Simulation summary

zirconium aluminum oxide Zr3Al2O (P4132, #213), neutral aluminum vacancy, Al-rich conditions | DFT-r2SCAN | E_f (unrelaxed) 3.47 eV
wolframite-type indium orthovanadate, neutral vanadium vacancy, V-rich conditions | DFT-r2SCAN | E_f (unrelaxed) 16.93 eV | Δμ_tot 1 Bohr magnetons
barium scandium titanium oxide Ba5ScTi4O15 (Cm, #8), neutral oxygen vacancy, 2a position, fractional coordinates 0.5, 0, 0.98, oxygen-rich environment | DFT-r2SCAN | E_f (unrelaxed) 2.81 eV | Δμ_tot -1.2 Bohr magnetons
changchengite (IrBiS), neutral sulfur vacancy, S-rich conditions | DFT-r2SCAN | E_f (unrelaxed) 3.77 eV | Δμ_tot 0.0 Bohr magnetons
spinel zinc rhodate, neutral rhodium vacancy, Rh-rich conditions | DFT-r2SCAN | E_f (unrelaxed) 3.59 eV | Δμ_tot 1 Bohr magnetons
2H-molybdenum(IV) telluride (P63/mmc, #194), neutral molybdenum vacancy, Mo-rich conditions | r²SCAN+rVV10 | E_f (unrelaxed) 4.16 eV | Δμ_tot 4 Bohr magnetons
Y5Cu2Te (I4/mcm), neutral Te vacancy, Te-rich | DFT-r2SCAN | E_f (unrelaxed) 4.46 eV | Δμ_tot 0.0 Bohr magnetons
yttrium iron silicide YFe2Si2 (I4/mmm, #139), neutral silicon vacancy, Si-rich conditions | DFT-r2SCAN | E_f (unrelaxed) 3.16 eV | Δμ_tot 0.9 Bohr magnetons
hafnium diarsenide (HfAs2) (Pnma, #62), neutral arsenic vacancy, Wyckoff position 4c at (0.12, 0.25, 0.46), As-rich limit | DFT-r2SCAN | E_f (unrelaxed) 1.33 eV
niobium nickel phosphide NbNi4P16 (C2/c, #15), neutral niobium vacancy, Nb-rich conditions | DFT-r2SCAN | E_f (unrelaxed) 4.43 eV | Δμ_tot 0.0 Bohr magnetons
titanium vanadium nitride TiV3N4 (Pm-3m, #221), neutral nitrogen vacancy, N-rich growth, Wyckoff site 1b at x = 0.5, y = 0.5, z = 0.5 | DFT-r2SCAN | E_f (unrelaxed) 2.05 eV | Δμ_tot 0.0 Bohr magnetons
CdAs2 (I4122), neutral As vacancy, As-rich | r²SCAN+rVV10 | E_f (unrelaxed) 2.77 eV
barium phosphide BaP2 (P21/c, #14), neutral phosphorus vacancy, 4e site (0.32, 0.63, 0.97), under P-rich conditions | r²SCAN+rVV10 | E_f (unrelaxed) 1.56 eV | Δμ_tot 1 Bohr magnetons
scheelite-type BiLiF4, neutral lithium vacancy, Li-rich conditions | DFT-r2SCAN | E_f (unrelaxed) 6.96 eV
orthorhombic CZSiS, neutral silicon vacancy, Si-rich conditions | DFT-r2SCAN | E_f (unrelaxed) 4.91 eV
Y2MoO6 (C2/c), neutral Y vacancy, site 4e at 0 0.64 0.25, Y-rich | DFT-r2SCAN | E_f (unrelaxed) 15.04 eV | Δμ_tot 1 Bohr magnetons
thulium iron silicide Tm3FeSi3 (C2/m, #12), neutral iron vacancy, Fe-rich conditions | DFT-r2SCAN | E_f (unrelaxed) 1.45 eV | ΔM_tot (excluding 4f moments) 1.6 Bohr magnetons
lithium strontium iridium oxide LiSr3IrO6 (C2/c, #15), neutral strontium vacancy, 4e site (0, 0.39, 0.25), under Sr-rich conditions | DFT-r2SCAN | E_f (unrelaxed) 7.43 eV | Δμ_tot 0.0 Bohr magnetons
cubic tungstic oxide, neutral oxygen vacancy, O-rich conditions | DFT-r2SCAN (remark: Another defect let the crystal relax to a form that is 32 meV per atom lower, so the crystal is unstable at 0 K, and these numbers are for the undistorted form) | E_f (unrelaxed) 4.64 eV | Δμ_tot 0.0 Bohr magnetons
tin arsenide Sn4As3 (R-3m, #166), neutral arsenic vacancy, 3a position, fractional coordinates 0, 0, 0, arsenic-rich environment | r²SCAN+rVV10 | E_f (unrelaxed) 1.47 eV
ZnTe (F-43m), neutral Zn vacancy, Zn-rich | r²SCAN+rVV10 | E_f (unrelaxed) 2.78 eV | Δμ_tot 0.0 Bohr magnetons
magnesium niobium sulfide MgNb2S4 (Pnnm, #58), neutral sulfur vacancy, 4g site at (0.33, 0.87, 0), under S-rich conditions | DFT-r2SCAN | E_f (unrelaxed) 3.90 eV | Δμ_tot 0.0 Bohr magnetons
strontium palladium copper antimonide Sr2Pd4CuSb3 (P-4m2, #115), neutral copper vacancy, Cu-rich conditions | DFT-r2SCAN | E_f (unrelaxed) 0.17 eV | Δμ_tot 0.0 Bohr magnetons
zinc tantalum oxide Zn3Ta2O8 (C2/c, #15), neutral tantalum vacancy, Ta-rich conditions | DFT-r2SCAN | E_f (unrelaxed) 19.08 eV | Δμ_tot 1 Bohr magnetons
calcium palladium phosphide CaPd5P2 (Immm, #71), neutral palladium vacancy, lattice site 8l, (x, y, z) = (0, 0.2, 0.35), palladium-rich environment | DFT-r2SCAN | E_f (unrelaxed) 1.36 eV | Δμ_tot 0.0 Bohr magnetons
In4SbAs3 (P-43m, #215), neutral antimony vacancy, Sb-rich conditions | r²SCAN+rVV10 | E_f (unrelaxed) 3.26 eV
Ba2B10O17 (P-1, #2), neutral boron vacancy, 2i, frac. coords. 0.25 0.11 0.7, μ_B at the B-rich limit | DFT-r2SCAN | E_f (unrelaxed) 11.22 eV | Δμ_tot 1 Bohr magnetons
Ba-Sr compound Ba2Sr13 (P-1, #2), neutral barium vacancy, Ba-rich conditions | DFT-r2SCAN | E_f (unrelaxed) 1.13 eV
titanium carbide Ti8C5 (R-3m, #166), neutral carbon vacancy, C-rich growth, Wyckoff site 3b at x = 0, y = 0, z = 0.5 | DFT-r2SCAN | E_f (unrelaxed) 2.28 eV | Δμ_tot 0.0 Bohr magnetons
β-bismuth trioxide, neutral oxygen vacancy, Wyckoff position 4d at (0, 0.5, 0.4), in the O-rich limit | DFT-r2SCAN | E_f (unrelaxed) 3.50 eV | Δμ_tot 0.0 Bohr magnetons
Y-Mg-In compound YMgIn (P-62m, #189), neutral magnesium vacancy, Mg-rich conditions | DFT-r2SCAN | E_f (unrelaxed) 1.65 eV
barium aluminum borate difluoride (BaAl(BO3)F2) (P-62c, #190), neutral oxygen vacancy, O-rich conditions | DFT-r2SCAN | E_f (unrelaxed) 7.09 eV | Δμ_tot 0.0 Bohr magnetons